Computed values

| formula | space group | case | functional | remark | result |
|---|---|---|---|---|---|
| gas-phase oxygen transfer NbHCp2 + N2O → NbH(O)Cp2 + N2 | - | - | ωB97M-V//ωB97X-D3(BJ) | this method missed its lab check on transition metals' reaction enthalpies | H(products) − H(reactants) at 298 K -416.6 kJ mol⁻¹; ΔG of reaction at 100 °C and 1 bar -415.1 kJ mol⁻¹; ΔG of reaction at 200 °C and 1 bar -414.7 kJ mol⁻¹; ΔG of reaction at 300 °C and 1 bar -414.4 kJ mol⁻¹; ΔG of reaction at 400 °C and 1 bar -414.0 kJ mol⁻¹ |
| a-SiO₂ terminated by OH at an areal density of 4.1 nm⁻² | - | band of the torsion of OH bonded to Si (one mode per cell) at the reacting site before the step O-H* + O-Ru(EtCp)* → (O)2Ru* + EtCpH (earlier: Ru(EtCp)(dmpd) binds at O-H and loses dmpd as Hdmpd; dmpd = 2,4-dimethylpentadienyl), 1.5 nm² supercell | r²SCAN+rVV10 | not checked against measurements; one small patch, and a learned potential made the glass | IR intensity per cell with the field normal to the surface 0.5 km/mol |
| W₂C | P3̄1m | vacancy-mediated migration of indium, W-substitutional, in a pair with V_W, rich limits at Δμi = 0 or zero vacancy formation energy, whichever is reached first, without other compounds | RPBE on r²SCAN geometries | the same calculation in r2SCAN missed its lab check; diffusion in real samples may be far faster | Q with thermal equilibrium vacancies (W-rich limit) 4.08 eV; Q with thermal equilibrium vacancies (C-rich limit) 4.02 eV |
| bare bixbyite Y2O3(111) | - | etch step *OH + *OH → *O + H2O(g) (H2O forming from OH and a neighbouring OH; once the site has reacted with 2 HCl), 1.94 nm² cell | RPBE//r²SCAN+rVV10 | not checked against measurements; a better way to the gas may need less; the initial surface may have a lower form; the saddle may be that of another motion | max(E_later − E_earlier) over all pairs of states on the reaction pathway, desorption included 2.71 eV |
| monoclinic HfO₂ | P2₁/c | sulfur-niobium pair (SO–NbHf), charge -1, spin 1, on the O site with 3 Hf at a mean 2.08 Å, about C1 symmetry, nucleus: Nb with 6 O at 2.16 to 2.25 Å and 1 S at 2.34 Å, part of the defect and with the most spin | DD-PBE0 on HSE06 geometries | not checked against measurements | ⁹³Nb quadrupolar coupling constant (CQ) 66.9 MHz |
| cubic Sc₂O₃ | Ia3̄ | interstitial hydrogen atom (Hᵢ), spin magnetic moments of 1 and 0 μB in charge states 0 and -1, respectively | r2SCAN | one charge is never the lowest (negative U); such values missed their lab check | photoluminescence linewidth at 0 K for recombination of a conduction-band electron with the defect in charge state 0 0.65 eV |
| ordered AlSb₀.₁₂₅As₀.₈₇₅ | F4̄3m | gadolinium at the aluminum position (GdAl), ordered alloy, 16e site, 4 As neighbours at a mean 2.48 Å, pure elements as reservoirs | rev-vdW-DF2 with HSE06 band edges | the guest's 4f shell is frozen; not checked against measurements | defect formation energy E^f for a mid-gap Fermi level -0.05 eV; q minimizing the formation energy E_f(q) at EF = Eg/2 above the VBM 0.00 e |
| aqueous oxidation of the Si-Sb bond of SiH2(OH)-SbH2 (a cluster model of antimony-doped silicon) by ClO⁻ | - | 3 further explicit waters, etchant at 1 mol/L, a second alternative to the lowest path found, multistep oxidation | DLPNO-CCSD(T)/CBS//B3LYP-D4 plus ωB97M-V/SMD solvation | this method missed its lab check; only the oxidant's O transfer was searched, and its Cl transfer may be much faster | ΔG‡ at 25 °C (maximum rise in G from the reactants or any prior minimum) 40.9 kJ mol⁻¹ |